First-principles data

- amorphous TiSi₂O₆ network, one NO molecule: transition-state theory on r2SCAN on r2SCAN+rVV10 geometries (remark: not checked against measurements; a learned potential made the glass; the search can miss sites where the gas takes an electron or reacts; uncertain by an order of magnitude or more; a real film may be far more permeable; in some cells the top is approximate, as no saddle converged) log10 of the permeability in mol/(m s Pa) (dilute gas, 200 °C, median over 5 cells) -26.5, log10 of the permeability in mol/(m s Pa) (dilute gas, 400 °C, median over 5 cells) -23.3, log10 of the permeability in mol/(m s Pa) (dilute gas, 900 °C, median over 5 cells) -19.7
- amorphous Zr₂Al₂O₇ network, one Kr atom, bottleneck of one cell, d(center–nearest atom) = 1.89 Å in the unperturbed host, guest–host d_min = 2.47 Å for Kr···O: transition-state theory on r2SCAN+rVV10 (remark: not checked against measurements; a learned potential made the glass; bonds of the glass change; a lower path may be missing; uncertain by an order of magnitude or more; a real film may be far more permeable) log10 of the permeability in mol/(m s Pa) (that cell's, dilute gas, 25 °C) -118.6, log10 of the permeability in mol/(m s Pa) (that cell's, dilute gas, 200 °C) -80.1, log10 of the permeability in mol/(m s Pa) (that cell's, dilute gas, 400 °C) -60.6
- amorphous GeSe network, one H2 molecule: transition-state theory on PBE0-D3(BJ) on r2SCAN+rVV10 geometries (remark: not checked against measurements; a learned potential made the glass; uncertain by an order of magnitude or more; a real film may be far more permeable; in some cells the top is approximate, as no saddle converged, or a lower path may be missing) log10 of the permeability in mol/(m s Pa) (dilute gas, 25 °C, median over 5 cells) -25.0, log10 of the permeability in mol/(m s Pa) (dilute gas, 200 °C, median over 5 cells) -20.4, log10 of the permeability in mol/(m s Pa) (dilute gas, 400 °C, median over 5 cells) -18.0
- amorphous Y2Si2O7, one Ne atom: transition-state theory on PBE0-D3(BJ) on r2SCAN+rVV10 geometries (remark: not checked against measurements; a learned potential made the glass; uncertain by an order of magnitude or more; a real film may be far more permeable) log10 of the permeability in mol/(m s Pa) (dilute gas, 25 °C, median over 5 cells) -49.1, log10 of the permeability in mol/(m s Pa) (dilute gas, 200 °C, median over 5 cells) -36.0, log10 of the permeability in mol/(m s Pa) (dilute gas, 400 °C, median over 5 cells) -29.4, log10 of the permeability in mol/(m s Pa) (dilute gas, 900 °C, median over 5 cells) -22.7
- amorphous ZnSnO₃ network, one H2O molecule: transition-state theory on rev-vdW-DF2 on r2SCAN+rVV10 geometries (remark: not checked against measurements; a learned potential made the glass; may hold only below about 10^5 Pa; for the intact gas, which may also react with the glass; may be too low, as a cell with no path isn't counted; uncertain by an order of magnitude or more; a real film may be far more permeable) log10 of the permeability in mol/(m s Pa) (dilute gas, 25 °C, median from one cell) -64.3
- amorphous La₂Si₂O₇ network, one N2 molecule: transition-state theory on r2SCAN+rVV10 (remark: not checked against measurements; a learned potential made the glass; uncertain by an order of magnitude or more; a real film may be far more permeable; in some cells a lower path may be missing, or what the saddle joins is unconfirmed, or the top is approximate, as no saddle converged, or the barrier is only a lower bound for its path, or one of the path's saddles is unconfirmed, so the barrier may be too low) log10 of the permeability in mol/(m s Pa) (dilute gas, 25 °C, median over 5 cells) -56.2, log10 of the permeability in mol/(m s Pa) (dilute gas, 200 °C, median over 5 cells) -41.2, log10 of the permeability in mol/(m s Pa) (dilute gas, 400 °C, median over 5 cells) -33.6, log10 of the permeability in mol/(m s Pa) (dilute gas, 900 °C, median over 5 cells) -25.7
- amorphous GeO2, one NH3 molecule: transition-state theory on r2SCAN+rVV10 (remark: not checked against measurements; a learned potential made the glass; may hold only below about 10^-8 Pa; uncertain by an order of magnitude or more; a real film may be far more permeable; in some cells a lower path may be missing, or one of the path's saddles is unconfirmed, so the barrier may be too low) log10 of the permeability in mol/(m s Pa) (dilute gas, 25 °C, median over 5 cells) -18.8
- amorphous ZrO₂ network, one triplet O2 molecule: transition-state theory on rev-vdW-DF2 on r2SCAN+rVV10 geometries (remark: not checked against measurements; a learned potential made the glass; the search can miss sites where the gas takes an electron or reacts; for the intact gas, which may also react with the glass; uncertain by an order of magnitude or more; a real film may be far more permeable; in some cells the gas reacts beyond the saddle, or a lower path may be missing, or the gas is partly an ion, which semilocal DFT favours, or some of the gas's spin passes to the glass, or a structure isn't fully relaxed, or the top is approximate, as no saddle converged, or one of the path's saddles is unconfirmed, so the barrier may be too low) log10 of the permeability in mol/(m s Pa) (dilute gas, 25 °C, median over 5 cells) -81.6, log10 of the permeability in mol/(m s Pa) (dilute gas, 200 °C, median over 5 cells) -57.4, log10 of the permeability in mol/(m s Pa) (dilute gas, 400 °C, median over 5 cells) -45.1
- amorphous Sc₂O₃ network, one Ar atom, at one cell's bottleneck, in a ring of 4 Sc and 4 O atoms, centred 1.15 Å from the nearest atom of the undisturbed glass, closest contact Ar to O 2.44 Å: transition-state theory on r2SCAN+rVV10 (remark: not checked against measurements; a learned potential made the glass; bonds of the glass change; a lower path may be missing; uncertain by an order of magnitude or more; a real film may be far more permeable) log10 of the permeability in mol/(m s Pa) (that cell's, dilute gas, 25 °C) -87.9, log10 of the permeability in mol/(m s Pa) (that cell's, dilute gas, 200 °C) -60.7, log10 of the permeability in mol/(m s Pa) (that cell's, dilute gas, 400 °C) -47.0
- amorphous GeS2, one HF molecule, at one cell's bottleneck, centred 2.71 Å from the nearest atom of the undisturbed glass, closest contact H to S 2.42 Å: transition-state theory on r2SCAN+rVV10 (remark: not checked against measurements; a learned potential made the glass; may hold only below about 10^4 Pa; uncertain by an order of magnitude or more; a real film may be far more permeable) log10 of the permeability in mol/(m s Pa) (that cell's, dilute gas, 25 °C) -12.2
- amorphous Ta3N5, one Ar atom, at one cell's bottleneck, centred 1.65 Å from the nearest atom of the undisturbed glass, closest contact Ar to N 2.61 Å: transition-state theory on r2SCAN+rVV10 (remark: not checked against measurements; a learned potential made the glass; bonds of the glass change; what the saddle joins is unconfirmed; the barrier is only a lower bound for its path; a lower path may be missing; uncertain by an order of magnitude or more; a real film may be far more permeable) log10 of the permeability in mol/(m s Pa) (that cell's, dilute gas, 25 °C) -109.5, log10 of the permeability in mol/(m s Pa) (that cell's, dilute gas, 200 °C) -74.3, log10 of the permeability in mol/(m s Pa) (that cell's, dilute gas, 400 °C) -56.5
- amorphous ZrSiO4, one triplet O2 molecule: transition-state theory on rev-vdW-DF2 on r2SCAN+rVV10 geometries (remark: not checked against measurements; a learned potential made the glass; the search can miss sites where the gas takes an electron or reacts; uncertain by an order of magnitude or more; a real film may be far more permeable; in some cells a lower path may be missing) log10 of the permeability in mol/(m s Pa) (dilute gas, 25 °C, median over 5 cells) -52.1, log10 of the permeability in mol/(m s Pa) (dilute gas, 200 °C, median over 5 cells) -38.7, log10 of the permeability in mol/(m s Pa) (dilute gas, 400 °C, median over 5 cells) -31.9, log10 of the permeability in mol/(m s Pa) (dilute gas, 900 °C, median over 5 cells) -24.8
- a-SiO_x with x = 1.75 (simulation cell: Si₄₀O₇₀), one triplet O2 molecule, at one cell's bottleneck, in a ring of 7 Si and 7 O atoms, centred 1.99 Å from the nearest atom of the undisturbed glass, closest contact O to O 2.49 Å: transition-state theory on r2SCAN+rVV10 (remark: not checked against measurements; the glass is a bond-switching model; the search can miss sites where the gas takes an electron or reacts; uncertain by an order of magnitude or more; a real film may be far more permeable) log10 of the permeability in mol/(m s Pa) (that cell's, dilute gas, 200 °C) -23.1, log10 of the permeability in mol/(m s Pa) (that cell's, dilute gas, 400 °C) -20.7, log10 of the permeability in mol/(m s Pa) (that cell's, dilute gas, 900 °C) -18.1